a-Si3N4 with an areal density of 4.3 per nm² for NH2 and 4.3 per nm² for NH, dicarbonyl(cyclopentadienyl)(ethyl)ruthenium adsorbed on a full inhibitor layer of acetic acid (bound by AcOH + NH2* → C2H3O2* + NH3; 4.3 per nm²), less one molecule per cell,, supercell area of 1.16 nm² by r2SCAN+rVV10 (remark: one patch of a glass that a learned potential made; the slab has a lower form) -> nearest-neighbour distance from the molecule's H to inhibitor O 2.33 Å, vertical position of the precursor's Ru atom relative to the topmost non-hydrogen atom of the unperturbed layer, positive above 0.8 Å, adsorbate net charge from Bader analysis -0.01 e
a-SiO2 slab with 4.1 surface OH per nm², tetrakis(tert-butoxo)hafnium adsorbed on a full inhibitor layer of trimethoxy(propyl)silane (bound by Si(nPr)(OMe)3 + H* → SiC5H13O2* + CH4O; 2.8 per nm²), less one molecule per cell,, supercell area of 1.45 nm² by r2SCAN+rVV10 (remark: crowded by its periodic images; one patch of a glass that a learned potential made; the slab has a lower form) -> nearest-neighbour distance from the molecule's H to inhibitor O 2.50 Å, vertical position of the precursor's Hf atom relative to the topmost non-hydrogen atom of the unperturbed layer, positive above 1.6 Å, adsorbate net charge from Bader analysis 0.01 e